Computed values

crystal & symmetry & theory & remark & highest optical phonon frequency at Γ [1/cm] \\
\hline
Pd3Cu5 & Cmmm & PBEsol & without LO-TO splitting & 251 \\